Relaxed structures from a DFT study of a Ga vacancy near the interface of pseudomorphic Al0.5Ga0.5N on GaN(0001)

They can include metastable forms and reference structures, such as a clean host or a free molecule. Learned potentials proposed many of the starting structures, and made any amorphous part.

A periodic cell (Al40Ga119N160, charge +3), relaxed in r2SCAN:
319
Lattice="12.7344 0 0 0 11.0283 0 0 0 25.6158" pbc="T T T"
N 3.175 1.835 0.683
N 6.353 1.849 0.75
N 9.534 1.844 0.687
N 12.728 1.832 0.736
N 1.57 4.606 0.725
N 4.772 4.606 0.729
N 7.931 4.599 0.696
N 11.112 4.609 0.727
N 3.188 7.369 0.741
N 6.343 7.354 0.699
N 9.532 7.359 0.729
N 12.708 7.373 0.682
N 1.586 10.127 0.744
N 4.766 10.124 0.7
N 7.944 10.114 0.733
N 11.125 10.114 0.685
Ga 4.761 0.926 1.346
Ga 7.951 0.922 1.339
Ga 11.115 0.917 1.319
Ga 3.196 3.663 1.258
Ga 9.514 3.676 1.324
Ga 12.681 3.667 1.275
Ga 7.936 6.437 1.33
Ga 1.571 6.486 1.263
Ga 11.122 6.451 1.329
Ga 3.184 9.213 1.342
Ga 6.351 9.191 1.334
Ga 9.538 9.198 1.335
Ga 12.715 9.213 1.323
Ga 1.598 0.934 1.352
Ga 6.354 3.685 1.358
Ga 4.772 6.432 1.356
N 7.949 0.918 3.306
N 11.131 0.929 3.294
N 1.613 0.962 3.348
N 4.741 0.952 3.34
N 3.155 3.69 3.274
N 6.315 3.686 3.347
N 9.515 3.682 3.301
N 12.689 3.682 3.303
N 7.932 6.437 3.302
N 11.127 6.45 3.301
N 1.568 6.474 3.297
N 3.176 9.206 3.313
N 6.342 9.187 3.31
N 9.54 9.196 3.301
N 12.732 9.218 3.302
N 4.747 6.401 3.351
Ga 1.556 4.618 3.494
Ga 6.369 1.836 3.935
Ga 9.534 1.841 3.923
Ga 12.718 1.834 3.903
Ga 7.922 4.605 3.929
Ga 11.092 4.619 3.899
Ga 6.344 7.347 3.939
Ga 3.181 7.374 3.908
Ga 9.521 7.361 3.921
Ga 12.698 7.386 3.904
Ga 1.593 10.137 3.929
Ga 4.768 10.129 3.932
Ga 7.944 10.105 3.925
Ga 11.123 10.118 3.913
Ga 3.185 1.908 3.977
Ga 4.711 4.565 3.973
N 0.011 1.849 5.87
N 6.411 1.815 5.89
N 9.556 1.84 5.888
N 7.89 4.593 5.893
N 11.109 4.623 5.87
N 6.295 7.293 5.902
N 9.525 7.341 5.885
N 3.179 7.366 5.875
N 12.71 7.385 5.873
N 7.946 10.079 5.887
N 11.13 10.109 5.877
N 1.624 10.2 5.899
N 4.772 10.158 5.894
N 3.287 2.146 6.047
N 4.553 4.36 6.048
Ga 7.978 0.883 6.535
Ga 11.113 0.889 6.531
Ga 9.471 3.67 6.53
Ga 7.928 6.429 6.537
Ga 11.11 6.458 6.542
Ga 6.349 9.169 6.531
Ga 9.536 9.175 6.53
Ga 3.208 9.261 6.541
Ga 12.732 9.279 6.531
Ga 1.626 1.026 6.564
Ga 4.841 0.958 6.567
Ga 12.421 3.524 6.62
N 3.305 3.607 6.574
Ga 6.35 3.608 6.567
Ga 4.706 6.371 6.565
Ga 1.576 6.785 6.623
N 3.279 3.621 8.16
N 1.615 0.925 8.484
N 4.822 0.893 8.492
N 7.987 0.902 8.482
N 11.166 0.916 8.471
N 6.41 3.648 8.495
N 0.013 3.67 8.457
N 9.574 3.672 8.471
N 1.604 6.429 8.457
N 4.777 6.413 8.486
N 7.968 6.423 8.48
N 11.15 6.434 8.478
N 0.02 9.189 8.47
N 3.196 9.18 8.479
N 6.378 9.171 8.476
N 9.566 9.183 8.478
Ga 1.65 4.564 8.998
Ga 3.235 1.808 9.073
Ga 9.568 1.83 9.132
Ga 4.826 4.571 9.075
Ga 7.985 4.593 9.139
Ga 11.135 4.614 9.148
Ga 6.385 7.342 9.129
Ga 9.547 7.353 9.135
Ga 12.717 7.359 9.145
Ga 1.608 10.103 9.134
Ga 4.803 10.089 9.139
Ga 7.971 10.094 9.132
Ga 11.149 10.102 9.132
Ga 0.017 1.807 9.15
Ga 6.409 1.813 9.153
Ga 3.218 7.355 9.152
N 3.206 1.85 11.013
N 1.635 4.575 10.956
N 4.777 4.574 11.02
N 0.013 1.833 11.071
N 6.386 1.826 11.084
N 9.57 1.834 11.069
N 7.979 4.59 11.073
N 11.16 4.59 11.073
N 0.018 7.346 11.066
N 3.192 7.345 11.073
N 6.378 7.343 11.067
N 9.561 7.345 11.075
N 1.605 10.106 11.07
N 4.788 10.102 11.073
N 7.968 10.098 11.076
N 11.16 10.105 11.068
Ga 1.617 0.921 11.703
Ga 4.788 0.914 11.718
Ga 7.98 0.908 11.725
Ga 11.152 0.911 11.734
Ga 0.032 3.677 11.689
Ga 3.199 3.668 11.708
Ga 6.381 3.668 11.707
Ga 9.563 3.666 11.735
Ga 1.606 6.409 11.7
Ga 4.79 6.417 11.704
Ga 7.969 6.427 11.733
Ga 11.152 6.433 11.724
Ga 0.013 9.189 11.732
Ga 3.197 9.188 11.723
Ga 6.378 9.18 11.733
Ga 9.563 9.185 11.721
N 1.639 0.937 13.642
N 0.051 3.697 13.631
N 6.405 3.694 13.648
N 4.815 6.441 13.643
N 4.749 0.9 13.67
N 8.002 0.934 13.663
N 11.125 0.899 13.682
N 3.16 3.656 13.657
N 9.533 3.655 13.683
N 1.57 6.401 13.654
N 7.937 6.413 13.683
N 11.184 6.449 13.657
N 3.223 9.202 13.658
N 6.344 9.168 13.683
N 9.593 9.206 13.66
N 12.715 9.169 13.68
Ga 0.016 1.84 14.278
Al 3.194 1.837 14.27
Ga 6.377 1.837 14.283
Al 9.562 1.835 14.278
Al 1.603 4.591 14.269
Ga 4.785 4.591 14.284
Al 7.967 4.593 14.273
Ga 11.159 4.593 14.283
Al 0.012 7.346 14.268
Ga 3.193 7.344 14.278
Al 6.374 7.347 14.273
Ga 9.56 7.351 14.291
Ga 1.604 10.11 14.286
Al 4.784 10.107 14.272
Ga 7.969 10.106 14.291
Al 11.153 10.106 14.277
N 3.155 1.821 16.157
N 9.524 1.818 16.165
N 0.037 1.858 16.23
N 6.4 1.855 16.234
N 1.565 4.575 16.157
N 4.808 4.61 16.233
N 7.93 4.574 16.161
N 11.181 4.61 16.233
N 6.336 7.331 16.161
N 12.71 7.331 16.158
N 3.216 7.367 16.23
N 9.586 7.368 16.24
N 1.626 10.129 16.235
N 4.746 10.091 16.161
N 7.993 10.124 16.24
N 11.116 10.089 16.165
Al 1.602 0.924 16.808
Ga 4.771 0.914 16.813
Al 7.967 0.921 16.808
Ga 11.141 0.915 16.813
Al 0.011 3.679 16.809
Ga 3.179 3.671 16.815
Al 6.375 3.678 16.808
Ga 9.548 3.671 16.812
Ga 1.589 6.427 16.814
Al 4.782 6.435 16.808
Ga 7.954 6.427 16.813
Al 11.154 6.435 16.807
Al 3.192 9.192 16.805
Ga 6.362 9.184 16.813
Al 9.56 9.192 16.811
Ga 12.732 9.184 16.812
N 1.627 0.942 18.701
N 7.993 0.941 18.701
N 0.036 3.698 18.702
N 6.4 3.698 18.7
N 4.808 6.454 18.701
N 11.179 6.454 18.701
N 3.218 9.21 18.699
N 9.585 9.212 18.703
N 4.742 0.902 18.77
N 11.112 0.903 18.771
N 3.151 3.66 18.773
N 9.519 3.66 18.771
N 1.56 6.415 18.772
N 7.926 6.416 18.77
N 6.334 9.173 18.77
N 12.703 9.172 18.77
Ga 0.007 1.845 19.34
Al 3.179 1.838 19.34
Ga 6.374 1.844 19.338
Al 9.545 1.837 19.337
Al 1.587 4.594 19.342
Ga 4.782 4.601 19.34
Al 7.953 4.595 19.337
Ga 11.15 4.601 19.34
Ga 3.19 7.359 19.34
Al 6.362 7.352 19.338
Ga 9.557 7.358 19.337
Al 12.73 7.351 19.34
Ga 1.6 10.115 19.337
Al 4.77 10.108 19.338
Ga 7.965 10.115 19.339
Al 11.138 10.108 19.337
N 3.145 1.823 21.239
N 9.509 1.82 21.235
N 1.551 4.579 21.242
N 7.917 4.578 21.233
N 6.327 7.335 21.234
N 12.696 7.335 21.238
N 4.735 10.092 21.235
N 11.103 10.092 21.234
N 0.026 1.861 21.308
N 6.394 1.859 21.304
N 4.8 4.616 21.309
N 11.169 4.616 21.308
N 3.209 7.375 21.309
N 9.575 7.373 21.304
N 1.62 10.131 21.304
N 7.984 10.131 21.305
Al 1.591 0.924 21.863
Ga 4.765 0.917 21.863
Al 7.956 0.924 21.867
Ga 11.127 0.918 21.86
Ga 3.17 3.675 21.866
Al 6.367 3.68 21.865
Ga 9.533 3.674 21.86
Al 12.732 3.682 21.87
Ga 1.579 6.434 21.866
Al 4.776 6.441 21.864
Ga 7.943 6.431 21.863
Al 11.139 6.441 21.863
Al 3.184 9.199 21.868
Ga 6.353 9.188 21.865
Al 9.548 9.196 21.864
Ga 12.721 9.193 21.86
N 1.62 0.944 23.768
N 4.736 0.904 23.834
N 7.982 0.945 23.772
N 11.098 0.905 23.832
N 0.025 3.702 23.782
N 3.138 3.663 23.847
N 6.393 3.699 23.769
N 9.501 3.662 23.832
N 1.55 6.422 23.848
N 7.911 6.417 23.835
N 4.803 6.46 23.769
N 11.166 6.462 23.767
N 3.212 9.22 23.775
N 6.322 9.174 23.837
N 9.576 9.216 23.767
N 12.693 9.182 23.832
Al 3.175 1.834 24.383
Ga 6.362 1.846 24.391
Al 9.536 1.842 24.391
Ga 12.73 1.836 24.373
Al 1.577 4.602 24.392
Ga 4.779 4.607 24.372
Al 7.941 4.599 24.396
Ga 11.124 4.607 24.369
Ga 3.189 7.366 24.377
Al 6.354 7.357 24.399
Ga 9.539 7.362 24.378
Al 12.715 7.365 24.382
Ga 1.588 10.12 24.385
Al 4.768 10.117 24.399
Ga 7.952 10.116 24.383
Al 11.127 10.114 24.389

A periodic cell (Al40Ga119N160, charge +1, net moment 2 μB), relaxed in r2SCAN:
319
Lattice="12.7344 0 0 0 11.0283 0 0 0 25.6158" pbc="T T T"
N 0.001 1.849 0.737
N 3.178 1.849 0.691
N 6.367 1.838 0.729
N 9.545 1.841 0.684
N 1.566 4.609 0.671
N 4.761 4.594 0.736
N 7.944 4.597 0.684
N 11.13 4.604 0.73
N 6.35 7.35 0.691
N 3.175 7.354 0.739
N 9.539 7.359 0.728
N 12.721 7.364 0.685
N 1.591 10.121 0.737
N 4.766 10.11 0.69
N 7.952 10.109 0.732
N 11.135 10.117 0.686
Ga 1.596 0.932 1.349
Ga 4.769 0.919 1.327
Ga 7.964 0.92 1.344
Ga 11.135 0.924 1.335
Ga 3.143 3.693 1.311
Ga 6.364 3.676 1.338
Ga 9.533 3.677 1.331
Ga 12.725 3.693 1.34
Ga 1.568 6.437 1.328
Ga 7.943 6.433 1.334
Ga 11.134 6.446 1.342
Ga 3.181 9.195 1.35
Ga 6.355 9.186 1.338
Ga 9.551 9.199 1.347
Ga 12.723 9.2 1.336
Ga 4.768 6.433 1.35
N 1.615 0.947 3.325
N 4.772 0.925 3.299
N 7.967 0.913 3.304
N 11.151 0.935 3.301
N 3.101 3.717 3.291
N 6.346 3.666 3.305
N 9.527 3.679 3.296
N 12.71 3.699 3.308
N 1.56 6.448 3.3
N 4.754 6.403 3.327
N 7.939 6.432 3.299
N 11.127 6.451 3.299
N 0.001 9.217 3.301
N 3.179 9.186 3.313
N 6.353 9.178 3.307
N 9.553 9.199 3.305
Ga 6.38 1.825 3.926
Ga 9.554 1.842 3.931
Ga 0.006 1.86 3.926
Ga 3.205 1.895 3.881
Ga 4.727 4.547 3.879
Ga 7.938 4.596 3.928
Ga 11.108 4.615 3.924
Ga 3.163 7.343 3.927
Ga 6.345 7.334 3.938
Ga 9.531 7.36 3.927
Ga 12.707 7.383 3.929
Ga 1.598 10.13 3.934
Ga 4.768 10.109 3.93
Ga 7.953 10.1 3.93
Ga 11.141 10.127 3.935
Ga 1.525 4.638 3.979
N 6.418 1.796 5.886
N 9.575 1.839 5.889
N 0.065 1.927 5.885
N 3.377 2.117 5.88
N 4.613 4.282 5.881
N 7.925 4.584 5.889
N 11.12 4.623 5.878
N 3.129 7.281 5.887
N 6.291 7.27 5.899
N 9.518 7.359 5.885
N 12.713 7.392 5.883
N 4.757 10.103 5.891
N 7.947 10.075 5.89
N 11.157 10.142 5.893
N 1.635 10.194 5.896
N 3.608 3.42 6.412
Ga 8.003 0.883 6.532
Ga 1.642 1.028 6.546
Ga 11.186 0.96 6.526
Ga 9.551 3.676 6.526
Ga 0.06 3.804 6.472
Ga 1.51 6.331 6.472
Ga 4.686 6.341 6.548
Ga 7.936 6.423 6.531
Ga 11.117 6.461 6.518
Ga 6.35 9.147 6.525
Ga 0.022 9.234 6.525
Ga 3.168 9.165 6.531
Ga 9.561 9.195 6.526
Ga 4.858 0.897 6.553
Ga 6.403 3.597 6.554
N 0.016 3.698 8.439
N 1.58 6.412 8.437
N 1.624 0.934 8.475
N 4.793 0.903 8.484
N 7.976 0.908 8.484
N 11.169 0.931 8.473
N 6.377 3.659 8.488
N 9.557 3.675 8.474
N 4.768 6.397 8.476
N 7.958 6.426 8.48
N 11.138 6.441 8.471
N 0.014 9.2 8.472
N 3.187 9.17 8.478
N 6.37 9.172 8.474
N 9.562 9.192 8.479
N 3.189 3.669 8.722
Ga 3.211 1.819 9.15
Ga 6.386 1.821 9.14
Ga 9.568 1.837 9.118
Ga 0.02 1.86 9.106
Ga 1.583 4.603 9.13
Ga 7.972 4.591 9.125
Ga 11.148 4.602 9.103
Ga 3.169 7.327 9.107
Ga 6.365 7.336 9.115
Ga 0.001 7.355 9.099
Ga 9.549 7.354 9.12
Ga 1.602 10.11 9.114
Ga 4.782 10.087 9.123
Ga 7.964 10.096 9.121
Ga 11.155 10.117 9.113
Ga 4.799 4.58 9.153
N 0.01 1.842 11.062
N 3.199 1.819 11.098
N 6.374 1.829 11.085
N 9.562 1.836 11.067
N 1.589 4.6 11.086
N 4.794 4.592 11.105
N 7.968 4.59 11.072
N 11.147 4.591 11.061
N 3.18 7.341 11.063
N 6.369 7.346 11.064
N 9.55 7.348 11.072
N 0.007 7.353 11.054
N 1.595 10.108 11.066
N 4.783 10.101 11.069
N 7.96 10.101 11.074
N 11.15 10.112 11.064
Ga 1.596 0.916 11.714
Ga 4.785 0.904 11.735
Ga 7.972 0.912 11.711
Ga 11.152 0.919 11.713
Ga 0.003 3.677 11.713
Ga 3.187 3.671 11.716
Ga 6.382 3.67 11.725
Ga 9.559 3.673 11.717
Ga 1.588 6.433 11.724
Ga 4.778 6.433 11.716
Ga 7.959 6.428 11.719
Ga 11.149 6.432 11.7
Ga 0.003 9.187 11.711
Ga 3.187 9.184 11.703
Ga 6.371 9.18 11.72
Ga 9.559 9.189 11.706
N 1.624 0.934 13.662
N 4.751 0.895 13.692
N 7.997 0.934 13.659
N 11.117 0.9 13.677
N 0.032 3.692 13.661
N 3.155 3.656 13.683
N 6.405 3.689 13.67
N 9.524 3.657 13.68
N 1.562 6.416 13.684
N 7.93 6.413 13.681
N 11.178 6.45 13.651
N 4.808 6.452 13.663
N 3.217 9.206 13.654
N 6.34 9.168 13.682
N 9.586 9.207 13.655
N 12.706 9.17 13.675
Ga 0.004 1.837 14.283
Al 3.187 1.836 14.268
Ga 6.375 1.834 14.287
Al 9.556 1.837 14.266
Al 1.595 4.594 14.267
Ga 4.778 4.593 14.281
Al 7.965 4.594 14.271
Ga 11.146 4.596 14.281
Al 6.37 7.35 14.271
Al 0.001 7.352 14.267
Ga 3.186 7.353 14.284
Ga 9.556 7.351 14.277
Ga 1.595 10.107 14.28
Al 4.778 10.104 14.271
Ga 7.964 10.107 14.28
Al 11.147 10.108 14.264
N 3.152 1.818 16.162
N 9.52 1.818 16.161
N 0.03 1.855 16.239
N 6.399 1.853 16.241
N 1.559 4.576 16.161
N 4.806 4.612 16.238
N 7.928 4.576 16.164
N 11.173 4.613 16.237
N 6.335 7.332 16.163
N 12.701 7.333 16.16
N 3.213 7.369 16.239
N 9.581 7.369 16.234
N 1.622 10.125 16.236
N 4.743 10.087 16.163
N 7.99 10.125 16.237
N 11.111 10.09 16.159
Al 1.597 0.921 16.804
Ga 4.768 0.913 16.809
Al 7.965 0.921 16.805
Ga 11.135 0.914 16.809
Al 0.005 3.679 16.804
Ga 3.176 3.671 16.808
Al 6.373 3.678 16.805
Ga 9.544 3.671 16.809
Ga 1.583 6.428 16.808
Al 4.78 6.435 16.805
Ga 7.952 6.428 16.809
Al 11.147 6.436 16.804
Al 3.188 9.192 16.806
Ga 6.36 9.184 16.81
Al 9.556 9.193 16.802
Ga 12.726 9.186 16.808
N 1.625 0.94 18.698
N 7.993 0.94 18.699
N 0.033 3.698 18.698
N 6.4 3.697 18.699
N 4.808 6.454 18.699
N 11.175 6.455 18.698
N 3.217 9.212 18.7
N 9.585 9.211 18.697
N 4.742 0.901 18.769
N 11.109 0.901 18.768
N 3.149 3.658 18.769
N 9.517 3.658 18.768
N 1.557 6.416 18.768
N 7.925 6.416 18.769
N 6.333 9.172 18.769
N 12.701 9.173 18.768
Ga 0.006 1.843 19.336
Al 3.177 1.836 19.337
Ga 6.373 1.843 19.337
Al 9.545 1.836 19.337
Al 1.585 4.594 19.336
Ga 4.781 4.6 19.337
Al 7.952 4.594 19.337
Ga 11.148 4.601 19.336
Ga 3.189 7.358 19.337
Al 6.361 7.35 19.337
Ga 9.556 7.358 19.337
Al 12.727 7.352 19.336
Ga 1.597 10.115 19.338
Al 4.769 10.107 19.338
Ga 7.965 10.114 19.337
Al 11.136 10.108 19.336
N 3.144 1.82 21.232
N 9.512 1.819 21.231
N 1.552 4.578 21.231
N 7.919 4.577 21.231
N 6.327 7.333 21.231
N 12.694 7.335 21.23
N 4.736 10.091 21.233
N 11.103 10.091 21.23
N 0.028 1.858 21.3
N 6.394 1.858 21.302
N 4.802 4.615 21.302
N 11.169 4.616 21.3
N 3.211 7.373 21.301
N 9.577 7.373 21.301
N 1.619 10.13 21.302
N 7.986 10.129 21.301
Al 1.592 0.924 21.868
Ga 4.763 0.916 21.866
Al 7.96 0.923 21.867
Ga 11.131 0.917 21.865
Ga 3.17 3.674 21.864
Al 6.367 3.681 21.867
Ga 9.537 3.673 21.864
Al 12.732 3.681 21.864
Ga 1.578 6.433 21.863
Al 4.774 6.438 21.868
Ga 7.945 6.431 21.865
Al 11.142 6.439 21.866
Al 3.184 9.195 21.869
Ga 6.354 9.187 21.866
Al 9.551 9.196 21.867
Ga 12.722 9.189 21.866
N 1.623 0.945 23.768
N 4.735 0.902 23.831
N 7.991 0.942 23.765
N 11.105 0.905 23.829
N 0.025 3.7 23.762
N 3.14 3.661 23.829
N 6.395 3.7 23.767
N 9.508 3.66 23.828
N 1.549 6.421 23.827
N 7.916 6.417 23.829
N 4.803 6.456 23.768
N 11.171 6.459 23.765
N 3.213 9.214 23.769
N 6.326 9.172 23.831
N 9.582 9.216 23.765
N 12.695 9.177 23.83
Ga 0 1.846 24.39
Al 3.176 1.841 24.398
Ga 6.368 1.842 24.386
Al 9.543 1.84 24.397
Al 1.576 4.601 24.386
Ga 4.772 4.6 24.388
Al 7.948 4.597 24.396
Ga 11.138 4.603 24.387
Ga 3.181 7.358 24.391
Al 6.356 7.353 24.4
Ga 9.547 7.36 24.388
Al 12.723 7.358 24.397
Ga 1.591 10.118 24.391
Al 4.767 10.11 24.4
Ga 7.958 10.114 24.39
Al 11.134 10.114 24.398

A periodic cell (Al40Ga119N160, charge -3), relaxed in r2SCAN:
319
Lattice="12.7344 0 0 0 11.0283 0 0 0 25.6158" pbc="T T T"
N -0.001 1.839 0.714
N 3.182 1.838 0.667
N 6.37 1.839 0.713
N 9.549 1.838 0.678
N 1.59 4.596 0.668
N 4.777 4.598 0.713
N 7.958 4.596 0.675
N 11.143 4.598 0.721
N 3.185 7.359 0.714
N 6.367 7.353 0.676
N 9.552 7.352 0.73
N 12.73 7.353 0.676
N 1.593 10.11 0.72
N 4.773 10.108 0.673
N 7.96 10.11 0.727
N 11.14 10.108 0.68
Ga 1.599 0.927 1.367
Ga 4.767 0.92 1.355
Ga 7.961 0.926 1.367
Ga 11.14 0.919 1.355
Ga 0.01 3.68 1.367
Ga 3.177 3.674 1.367
Ga 6.368 3.68 1.367
Ga 9.544 3.676 1.359
Ga 1.589 6.429 1.356
Ga 4.777 6.436 1.368
Ga 7.949 6.428 1.361
Ga 11.152 6.435 1.372
Ga 3.189 9.196 1.372
Ga 6.356 9.187 1.36
Ga 9.556 9.193 1.369
Ga 12.732 9.187 1.36
N 1.584 0.923 3.289
N 4.782 0.921 3.281
N 7.963 0.918 3.308
N 11.137 0.916 3.3
N 3.181 3.677 3.285
N 6.371 3.671 3.289
N 9.548 3.676 3.301
N 12.733 3.671 3.289
N 1.595 6.443 3.282
N 4.771 6.445 3.29
N 7.953 6.429 3.305
N 11.147 6.431 3.312
N 3.184 9.204 3.309
N 6.364 9.189 3.302
N 9.552 9.187 3.312
N 12.732 9.189 3.302
Ga 0.008 1.844 3.95
Ga 6.356 1.844 3.949
Ga 9.551 1.841 3.953
Ga 3.184 1.859 4.01
Ga 1.609 4.59 4.011
Ga 4.757 4.589 4.008
Ga 7.943 4.585 3.967
Ga 11.157 4.585 3.964
Ga 0.016 7.345 3.967
Ga 6.351 7.345 3.967
Ga 9.549 7.342 3.954
Ga 3.182 7.353 3.952
Ga 1.593 10.128 3.964
Ga 4.773 10.129 3.967
Ga 7.953 10.108 3.951
Ga 11.147 10.109 3.954
N 3.183 1.675 5.849
N 1.45 4.683 5.849
N 4.915 4.682 5.847
N 6.375 1.833 5.897
N 9.55 1.833 5.904
N 12.724 1.834 5.897
N 7.982 4.581 5.909
N 11.117 4.581 5.907
N 9.549 7.349 5.905
N 3.182 7.368 5.898
N 6.386 7.379 5.909
N 12.714 7.379 5.909
N 1.565 10.091 5.908
N 4.801 10.091 5.91
N 7.968 10.117 5.903
N 11.131 10.117 5.904
Ga 7.949 0.928 6.531
Ga 11.15 0.928 6.531
Ga 1.627 0.952 6.519
Ga 4.739 0.952 6.519
Ga 0.051 3.691 6.519
Ga 6.313 3.69 6.519
Ga 9.55 3.675 6.535
Ga 1.603 6.393 6.517
Ga 4.761 6.392 6.517
Ga 7.945 6.417 6.521
Ga 11.154 6.417 6.521
Ga 3.182 9.201 6.52
Ga 6.373 9.191 6.534
Ga 9.549 9.186 6.53
Ga 12.727 9.191 6.534
N 1.582 0.911 8.498
N 4.782 0.911 8.495
N 7.959 0.92 8.5
N 11.139 0.92 8.497
N 6.375 3.674 8.498
N 9.549 3.673 8.502
N 12.723 3.674 8.498
N 1.586 6.446 8.494
N 4.778 6.446 8.496
N 7.959 6.431 8.493
N 11.139 6.431 8.495
N 3.182 9.193 8.496
N 6.374 9.192 8.502
N 9.549 9.189 8.498
N 12.725 9.192 8.502
N 3.182 3.677 8.741
Ga 0.01 1.845 9.109
Ga 6.352 1.845 9.11
Ga 9.55 1.84 9.115
Ga 3.183 1.868 9.071
Ga 1.618 4.583 9.071
Ga 4.747 4.582 9.073
Ga 7.95 4.589 9.109
Ga 11.148 4.588 9.111
Ga 0.005 7.349 9.107
Ga 3.181 7.345 9.104
Ga 6.361 7.349 9.107
Ga 9.548 7.346 9.11
Ga 1.591 10.115 9.108
Ga 4.774 10.116 9.106
Ga 7.955 10.112 9.117
Ga 11.143 10.113 9.115
N 3.185 1.801 11.103
N 6.365 1.836 11.091
N 9.551 1.839 11.085
N 12.729 1.836 11.091
N 1.56 4.616 11.103
N 4.804 4.613 11.108
N 7.966 4.596 11.084
N 11.132 4.594 11.089
N 3.18 7.352 11.089
N 6.375 7.358 11.083
N 9.547 7.352 11.086
N 12.728 7.359 11.083
N 1.583 10.101 11.088
N 4.781 10.103 11.083
N 7.959 10.11 11.09
N 11.14 10.113 11.085
Ga 3.18 3.676 11.607
Ga 1.596 0.917 11.697
Ga 4.769 0.914 11.707
Ga 7.956 0.923 11.698
Ga 11.142 0.922 11.709
Ga 0.001 3.682 11.698
Ga 6.366 3.682 11.699
Ga 9.547 3.677 11.708
Ga 1.585 6.432 11.706
Ga 4.778 6.433 11.697
Ga 7.954 6.43 11.705
Ga 11.144 6.432 11.695
Ga 3.184 9.189 11.693
Ga 6.364 9.188 11.706
Ga 9.551 9.191 11.698
Ga 12.73 9.188 11.706
N 1.615 0.934 13.671
N 4.75 0.898 13.695
N 7.992 0.937 13.666
N 11.107 0.9 13.691
N 0.023 3.692 13.671
N 3.151 3.659 13.66
N 6.404 3.692 13.672
N 9.518 3.658 13.691
N 1.558 6.424 13.695
N 7.928 6.415 13.689
N 4.807 6.46 13.671
N 11.172 6.452 13.665
N 3.214 9.212 13.665
N 6.338 9.173 13.69
N 9.581 9.208 13.665
N 12.699 9.173 13.69
Al 3.183 1.847 14.233
Al 1.599 4.592 14.234
Ga 4.765 4.591 14.243
Ga -0.001 1.839 14.266
Ga 6.367 1.839 14.266
Al 9.55 1.839 14.257
Al 7.958 4.595 14.257
Ga 11.143 4.595 14.267
Al 0 7.353 14.256
Ga 3.183 7.355 14.264
Al 6.366 7.353 14.256
Ga 9.551 7.352 14.266
Ga 1.591 10.111 14.265
Al 4.775 10.111 14.256
Ga 7.959 10.111 14.266
Al 11.142 10.11 14.256
N 3.15 1.82 16.148
N 1.558 4.576 16.149
N 9.517 1.82 16.16
N 0.027 1.855 16.237
N 6.398 1.855 16.237
N 4.804 4.613 16.226
N 7.927 4.578 16.161
N 11.17 4.614 16.237
N 6.336 7.335 16.16
N 12.698 7.335 16.16
N 3.212 7.371 16.236
N 9.58 7.371 16.235
N 1.62 10.125 16.236
N 4.742 10.089 16.16
N 7.989 10.127 16.236
N 11.108 10.091 16.16
Al 1.597 0.923 16.784
Ga 4.764 0.917 16.788
Al 7.962 0.922 16.792
Ga 11.134 0.916 16.796
Al 0.005 3.68 16.785
Ga 3.176 3.673 16.783
Al 6.368 3.68 16.785
Ga 9.543 3.673 16.796
Ga 1.584 6.427 16.788
Al 4.778 6.434 16.784
Ga 7.951 6.43 16.796
Al 11.145 6.437 16.792
Al 3.187 9.192 16.79
Ga 6.359 9.187 16.795
Al 9.554 9.193 16.792
Ga 12.726 9.186 16.795
N 1.627 0.941 18.684
N 7.994 0.94 18.689
N 0.034 3.698 18.684
N 6.402 3.698 18.684
N 4.811 6.454 18.684
N 11.176 6.455 18.689
N 3.218 9.212 18.687
N 9.585 9.211 18.689
N 4.742 0.901 18.754
N 11.109 0.901 18.759
N 3.15 3.658 18.752
N 9.518 3.658 18.759
N 1.558 6.415 18.754
N 7.927 6.416 18.759
N 6.335 9.173 18.758
N 12.701 9.173 18.759
Ga 0.008 1.844 19.324
Al 3.179 1.837 19.322
Ga 6.373 1.844 19.325
Al 9.546 1.836 19.327
Al 1.587 4.593 19.322
Ga 4.781 4.6 19.323
Al 7.953 4.593 19.326
Ga 11.15 4.6 19.327
Ga 3.19 7.356 19.324
Al 6.362 7.35 19.325
Ga 9.558 7.357 19.329
Al 12.73 7.35 19.325
Ga 1.599 10.115 19.325
Al 4.77 10.108 19.324
Ga 7.966 10.114 19.329
Al 11.137 10.107 19.328
N 3.147 1.818 21.211
N 9.514 1.818 21.217
N 1.555 4.575 21.212
N 7.923 4.576 21.215
N 6.331 7.332 21.215
N 12.697 7.332 21.215
N 4.74 10.089 21.214
N 11.105 10.089 21.218
N 0.03 1.857 21.284
N 6.399 1.857 21.284
N 4.806 4.615 21.282
N 11.173 4.615 21.286
N 3.215 7.371 21.283
N 9.582 7.372 21.288
N 1.622 10.129 21.284
N 7.99 10.128 21.288
Al 1.596 0.923 21.862
Ga 4.765 0.915 21.862
Al 7.963 0.923 21.865
Ga 11.133 0.914 21.865
Al 0.004 3.68 21.862
Ga 3.174 3.672 21.861
Al 6.371 3.68 21.863
Ga 9.541 3.672 21.865
Ga 1.582 6.429 21.863
Al 4.779 6.437 21.862
Ga 7.949 6.429 21.866
Al 11.147 6.437 21.866
Al 3.188 9.194 21.861
Ga 6.357 9.186 21.865
Al 9.555 9.194 21.868
Ga 12.725 9.186 21.865
N 1.627 0.941 23.747
N 0.035 3.699 23.748
N 6.404 3.699 23.748
N 4.812 6.456 23.748
N 3.219 9.214 23.747
N 4.74 0.9 23.81
N 7.996 0.94 23.752
N 11.106 0.899 23.815
N 3.148 3.657 23.807
N 9.515 3.656 23.815
N 1.556 6.415 23.811
N 7.924 6.414 23.815
N 11.178 6.456 23.753
N 6.332 9.171 23.815
N 9.586 9.211 23.756
N 12.699 9.171 23.815
Ga 0.006 1.843 24.397
Al 3.179 1.838 24.403
Ga 6.372 1.843 24.397
Al 9.547 1.837 24.407
Al 1.589 4.594 24.404
Ga 4.779 4.599 24.399
Al 7.954 4.594 24.407
Ga 11.148 4.599 24.402
Ga 3.189 7.358 24.398
Al 6.363 7.351 24.407
Ga 9.556 7.355 24.406
Al 12.731 7.351 24.407
Ga 1.598 10.114 24.401
Al 4.77 10.109 24.405
Ga 7.963 10.113 24.404
Al 11.139 10.108 24.409
